{"formula": "Li2RuIrNi2Ga2", "sg": "P-4m2", "case": "2 + 2 superlattice", "xc": "DFT-LDA", "density of states N(E) averaged over approximately E_F ± 0.4 eV [states/eV per atom]": 0.653}
{"formula": "triclinic Li2AgAuP4", "sg": "#1", "case": "m/n superlattice, m = 2, n = 2", "xc": "r²SCAN", "remark": "doubtful: it includes the strain energy of another functional's geometry", "E_form [eV atom⁻¹]": -0.33}
{"formula": "TaVSi4", "sg": "P4/nmm", "case": "2 + 2 superlattice", "xc": "r²SCAN", "density of states N(E) averaged over approximately E_F ± 0.4 eV [states/eV per atom]": 0.340}
{"formula": "orthorhombic RbKNb2O6", "sg": "#38", "case": "m/n superlattice, m = 2, n = 2", "xc": "GGA-PBEsol", "mean atomic volume [Å³ per atom]": 13.1}
{"formula": "orthorhombic Fe2CoAl2Ga2", "sg": "#69", "case": "m/n superlattice, m = 1, n = 1", "xc": "r²SCAN", "E_form [eV atom⁻¹]": -0.11}
{"formula": "monoclinic Cs2AuCuSe2", "sg": "#12", "xc": "HSE", "conduction-band effective mass [mₑ]": 0.49}
{"formula": "hexagonal LaAmI6", "sg": "#174", "case": "m/n superlattice, m = 1, n = 1", "xc": "PBEsol+U", "maximum local spin moment [Bohr magnetons]": 6.232}
{"formula": "orthorhombic CrRu2ZnGa", "sg": "#59", "case": "m/n superlattice, m = 2, n = 2", "xc": "MACE-MPA-0 (machine-learned potential)", "G_H [GPa]": 73.46, "aggregate Young's modulus Y (VRH) [GPa]": 194.3, "polycrystalline Poisson's ratio ν (Hill average)": 0.323, "polycrystalline longitudinal elastic wave velocity v_l [km s⁻¹]": 5.452, "transverse sound velocity v_t of the polycrystalline aggregate [km s⁻¹]": 2.789, "Debye temperature from elastic wave velocities [K]": 388.9}
{"formula": "orthorhombic CdSnSe", "sg": "#67", "xc": "HSE", "density of states N(E) averaged over approximately E_F ± 0.4 eV [states/eV per atom]": 0.173}
{"formula": "monoclinic Nb4Te4SeS", "sg": "#10", "case": "m/n superlattice, m = 2, n = 2", "xc": "r²SCAN", "density of states N(E) averaged over approximately E_F ± 0.4 eV [states/eV per atom]": 0.349}
{"formula": "tetragonal TaAu4Ag", "sg": "#123", "xc": "GAM", "E_form [eV atom⁻¹]": 0.05}
{"formula": "trigonal ZnCd5Se2Te4", "sg": "#156", "xc": "MS2", "remark": "doubtful: it includes the strain energy of another functional's geometry", "E_form [eV atom⁻¹]": -0.44}
{"formula": "tetragonal Gd2MoO2", "sg": "#139", "xc": "SevenNet-0 (machine-learned potential)", "mean atomic volume [Å³ per atom]": 20.4}
{"formula": "NbWC2", "sg": "Pmm2", "case": "1 + 1 superlattice", "xc": "SCAN", "density of states N(E) averaged over approximately E_F ± 0.4 eV [states/eV per atom]": 0.556}
{"formula": "MnCu4ZnInGa", "sg": "P4mm", "case": "2 + 2 superlattice", "xc": "r²SCAN", "density of states N(E) averaged over approximately E_F ± 0.4 eV [states/eV per atom]": 0.300, "spin polarisation of the electronic states near the Fermi level [%]": -19.23, "maximum local spin moment [Bohr magnetons]": 3.862}
{"formula": "rhombohedral Sc2AsS", "sg": "#166", "xc": "optB88-vdW", "remark": "doubtful: it includes the strain energy of another functional's geometry", "E_form [eV atom⁻¹]": -1.80}
{"formula": "monoclinic CaLaCuSe3", "sg": "#11", "xc": "HSE", "mean atomic volume [Å³ per atom]": 26.1}
{"formula": "tetragonal Ta2Pd", "sg": "#140", "xc": "r²SCAN", "optical reflectivity at a wavelength of 589 nm [%]": 60.87, "index of refraction at 589 nm": 3.178, "index of refraction at 193 nm": 1.568, "k at 193 nm": 2.019}
{"formula": "trigonal SrCaAu2Bi2", "sg": "#156", "case": "m/n superlattice, m = 1, n = 1", "xc": "SevenNet-0 (machine-learned potential)", "mean atomic volume [Å³ per atom]": 28.4}
{"formula": "orthorhombic PdAuSn8", "sg": "#21", "case": "m/n superlattice, m = 1, n = 1", "xc": "GGA-PBEsol", "mean atomic volume [Å³ per atom]": 24.2}
{"formula": "trigonal Cu2C2N2SeS", "sg": "#156", "case": "m/n superlattice, m = 2, n = 2", "xc": "GGA-PBEsol", "mean atomic volume [Å³ per atom]": 18.0}
{"formula": "BaSrSn2N4", "sg": "I-4", "case": "1 + 1 superlattice", "xc": "GLLB-SC", "direction-averaged hole mass m_h (harmonic mean) [mₑ]": 1.458}
{"formula": "CaCoAuSiGe", "sg": "P-4m2", "case": "4 + 4 superlattice", "xc": "GGA-PBEsol", "magnetic moment [Bohr magnetons per atom]": 0.23}
{"formula": "trigonal HfSnTe4", "sg": "#156", "case": "m/n superlattice, m = 2, n = 2", "xc": "GGA-PBEsol", "D_calc [g cm⁻³]": 7.406, "mean NN distance [Å]": 2.903, "lattice parameter along the a axis [Å]": 3.987, "lattice constant c [Å]": 26.31, "mean Sn–neighbor distance (6 nearest neighbors) [Å]": 2.931, "mean Hf–neighbor distance (6 nearest neighbors) [Å]": 2.880}
{"formula": "tetragonal NbRu2Zn", "sg": "#123", "xc": "r²SCAN", "density of states N(E) averaged over approximately E_F ± 0.4 eV [states/eV per atom]": 0.536}
{"formula": "tetragonal Mn2FeGa", "sg": "#123", "xc": "vdW-DF", "density of states N(E) averaged over approximately E_F ± 0.4 eV [states/eV per atom]": 0.858, "spin polarisation of the electronic states near the Fermi level [%]": 11.37, "maximum local spin moment [Bohr magnetons]": 1.938}
{"formula": "tetragonal ditantalum silicide (Ta2Si)", "sg": "#140", "xc": "PET-MAD-S 1.6 (machine-learned potential)", "mean atomic volume [Å³ per atom]": 16.0}
{"formula": "hexagonal HfNbCSe", "sg": "#187", "xc": "GGA-PBEsol", "density of states N(E) averaged over approximately E_F ± 0.4 eV [states/eV per atom]": 0.364}
{"formula": "Ba2ScBiN6", "sg": "P4/mmm", "case": "2 + 2 superlattice", "xc": "HSE", "mean atomic volume [Å³ per atom]": 16.0}
{"formula": "monoclinic NbMoAs4", "sg": "#13", "case": "m/n superlattice, m = 2, n = 2", "xc": "MACE-MPA-0 (machine-learned potential)", "bulk elastic modulus [GPa]": 144}
{"formula": "trigonal Mg4ZnHgAs4", "sg": "#156", "case": "m/n superlattice, m = 2, n = 2", "xc": "GGA-PBEsol", "E_form [eV atom⁻¹]": -0.40}
{"formula": "Y2Co3Ru3Ni4", "sg": "P6/mmm", "case": "2 + 2 superlattice", "xc": "PBEsol+DMFT", "largest lasting magnetic moment of any d shell in the paramagnetic regime [Bohr magnetons]": 0.789, "max. instantaneous d moment [Bohr magnetons]": 1.611, "quasiparticle mass renormalisation": 1.944}